Calculated properties

Crystal & Symmetry & Case & Functional & Remark & Result \\
\hline
LaCo$_{2}$PN & Cmcm, #63 & - & r²SCAN+SOC & - & MAE density 0.25 MJ/m³; MCA energy 0.053 meV per magnetic atom \\
Ba4TiSb4 & P42/nmc & Nb on Ti's site, in the growth that favours it most & r²SCAN+rVV10 with HSE06 band edges & further charges may be stable & formation energy at the VBM for charge state -1 2.37 eV \\
CaZnOS & P63mc & V on Zn's site & r²SCAN with HSE06 band edges & further charges may be stable & trap level E$_{t}$ − E$_{v}$ (+3/+2) 0.09 eV \\
MgSnAsP & I212121 & - & r²SCAN+rVV10 and r²SCAN & - & hole-polaron mass m$_{pol}$ 0.55 m_0 \\
CsAgPdCl$_{6}$ (cesium silver palladium chloride) & P312, #149 & - & r²SCAN+rVV10 shifted to the HSE06 gap & - & 589 nm refractive index 1.14 \\
C2/c Bi2Se3O10(110) on Fm-3m RbCl(100) & - & - & r²SCAN+rVV10 with HSE06 band edges & this method missed its lab check & barrier height for electrons going from RbCl to Bi$_{2}$Se$_{3}$O$_{10}$ -2.20 eV \\
CaIrPdSi$_{2}$ (calcium iridium palladium silicide) & I-4m2, #119 & 193Ir Mössbauer effect & r2SCAN meta-GGA & - & Ir Mössbauer ΔE$_{Q}$ -1.56 mm/s; main component V$_{zz}$ of the EFG tensor at Ir -10.1 ×10²¹ V/m²; EFG asymmetry (Ir) 0.00 \\
DyAuSn intermetallic & P6$_{3}$mc, #186 & - & r2SCAN meta-GGA & - & main component V$_{zz}$ of the EFG tensor at Au 3.38 ×10²¹ V/m²; EFG asymmetry (Au) 0.00; modulus of the gold nuclear quadrupole coupling e²Qq/h 44.7 MHz; highest ν$_{NQR}$(Au) 22.4 MHz \\
CaGa2As2 & P63/mmc & - & r²SCAN+SOC & The undoped crystal's own electrons and holes change the coefficient by 10 μV/K or more up to 10¹⁸ per cm³ at 600 K and up to 10¹⁹ at 900 K, and the second set's often at heavier doping and lower temperature too. Those values hang on the gap, and on giving electrons and holes the same relaxation time. r2SCAN usually makes a gap too narrow. HSE06 gives these bands a gap of 0.47 eV & S$_{undoped}$(900 K) 2 uV/K \\
Sm(OH)$_{2}$Cl & Pnma, #62 & hole carriers & HSE06 hybrid DFT & - & Seebeck coefficient (1e+18 cm⁻³ doping, 600 K) 707 uV/K; Seebeck coefficient (1e+19 cm⁻³ doping, 600 K) 509 uV/K; Seebeck coefficient (1e+20 cm⁻³ doping, 600 K) 314 uV/K; Seebeck coefficient (1e+21 cm⁻³ doping, 600 K) 142 uV/K \\
CoIn2 on AlN(0001) & - & - & r2SCAN meta-GGA & - & interface energy per unit area 1.73 J m-2 \\
vertical SnS/PbBi$_{2}$Te$_{4}$ heterostructure of monolayers & - & - & r²SCAN+rVV10 with HSE06 band edges & unreliable, as it has next to no gap & barrier height for electrons going from PbBi$_{2}$Te$_{4}$ to SnS 1.989 eV \\